First-principles data

With r2SCAN meta-GGA, we obtain for the (O_C + v_C) complex in 4H-silicon carbide (4H stacking, Q = 0 e, at C positions with 4-fold (1.89 Å) and 4-fold (1.88–1.90 Å) Si coordination) (remark: such values missed their lab check) an initial-state C 1s core-level shift ΔE_B with respect to the perfect crystal for the atom at 4.7 Å from the defect centre of 0.12 eV.
With r2SCAN meta-GGA, we obtain for Ge on C's site next to interstitial H in C in Fd-3m (charge +1) (remark: such values missed their lab check) a C 1s binding energy shift from the defect-free crystal in the initial-state approximation, for one atom 3.2 Å from the defect centre (lower value of 2 site types at this distance) of 0.66 eV and an initial-state ΔE_B(C 1s) w.r.t. perfect crystal (one atom at r = 3.2 Å from defect center, higher-valued of 2 site types at this r) of 1.11 eV.